amorphous SiO2 surface bearing 4.1 OH groups per nm², bis(acetylacetonato)dicarbonylruthenium adsorbed on a full inhibitor layer of bis(dimethylamino)dimethylsilane (bound by SiMe2(NMe2)2 + H* → SiC4H12N* + C2H7N; 2.1 per nm²), less one molecule per cell,, 1.45 nm² surface unit cell by HSE06-D3(BJ)//r2SCAN+rVV10 (remark: not checked against measurements; one patch of a glass that a learned potential made; the reference layer relaxed to a lower form; the slab has a lower form) => molecular adsorption energy, E(surface + molecule) − E(surface) − E(molecule) -1.19 eV